Calculations on a C atom (in CH3N; bonded to 3 H and N) of the adsorbed product of the step NMe2* → NMe* + CH3* (earlier: NMe2 is adsorbed alone) on bare W(110) slab (adsorbate coverage of 0.88 per nm²) with RPBE ΔSCF on r²SCAN+rVV10 geometries (remark: not checked against measurements; the product may have lower forms) yield a core-level C 1s binding-energy shift (relative to C bonded to 3 H and N in gaseous HNMe2, after adding the adsorbate-free surface's work function) of -1.43 eV. With r²SCAN, we obtain for an O atom (bonded to 2 Ga and 1 Zn; 3.86 Å from the defect) at interstitial H (charge -1; as H on metal; nearest metals Zn at 1.7 Å, Zn at 1.8 Å, Zn at 2.3 Å, Zn at 2.4 Å and Zn at 2.7 Å) in gallium zinc oxide (amorphous, 1 Ga per 1 Zn) (remark: such values missed their lab check; a learned potential made the glass; usually not the lowest form at this charge; includes a lasting rearrangement of the glass) a ¹⁷O quadrupole coupling C_Q (eQV_zz/h) of 5.70 MHz and a ηQ of 0.81. With HSE06, we obtain for the ruthenium interstitial (Ru_i) in galena (lead sulfide) (Fm-3m) (remark: a lower state may be missing; a charge may not be stable; a further charge may be stable; this method missed its lab check) a highest stable defect charge state of 3 e. Calculations on an ordered monolayer of the carboxylic acid C7HF5O2 (R-COOH → RCOO* + H*, R = pentafluorophenyl, H* on a surface anion) on bare α-Al2O3(0001) (2.04 molecules per nm², 2 per cell) with r²SCAN+rVV10 on rev-vdW-DF2 geometries (remark: not checked against measurements; a surface atom has sunk, which raises the work function, and another form may be as low) yield a reaction energy per molecule relative to the uncoated surface and gas-phase molecules (negative = favorable) of -3.13 eV.